Computed values

crystal	symmetry	method	ε′(633 nm)	Im(ε) at 633 nm
Sn₂PdRhSr	P4/nmm	DFT-r2SCAN	-7.2	9.8
RhRuSrGe₂	I4̄m2	DFT-r2SCAN	4.3	16
BiAlMg₁₄	Amm2	DFT-r2SCAN	-31	14
CuNiTe4	C2/m	DFT-r2SCAN	-16	18
CoLu₄B₁₃	P4/mnc	DFT-r2SCAN	0.71	13
GaRhTa	P6̄m2	DFT-r2SCAN	11	19
Ti₂ScSr₃O₉	P3̄m1	DFT-r2SCAN	3.9	0.05
PdMg₂Y	Cmcm	DFT-r2SCAN	-11	18
Al₄Ga₂Ba₃	C2/m	DFT-r2SCAN	5.2	16
Sn₄AgMg₅	P4/mmm	DFT-r2SCAN	-23	16
Co₂Gd₂Br	P6̄m2	DFT-r2SCAN	8.6	13
Sn₃Zr₅C	P6₃/mcm	DFT-r2SCAN	8.3	18
Al₂Zn₁₅Sc₂	R3̄m	DFT-r2SCAN	2.2	34
In₂Pt₄Ba₃	C2/m	DFT-r2SCAN	1.5	13
LaY2Pd2	P4/mbm	DFT-r2SCAN	-6.1	19
tetragonal Mn₂B	I4/mcm	DFT-r2SCAN	8.6	28
Sc2Rh3Pt3	Pmmm	DFT-r2SCAN	-7.3	19
Ta3NbV8	P3m1	DFT-r2SCAN	6.0	38
AlCa₄P	P2/c	DFT-r2SCAN	-0.01	7.8
LiBeB14	Imma	DFT-r2SCAN	2.9	2.8
SnLa₂CaN	P4/mmm	r2SCAN+rVV10	8.4	10
RuY₅	P4/mmm	DFT-r2SCAN	-0.80	16
In₂Au₉Ba	R3̄m	DFT-r2SCAN	-5.9	15
GaPr₂	Pnma	DFT-r2SCAN	0.47	24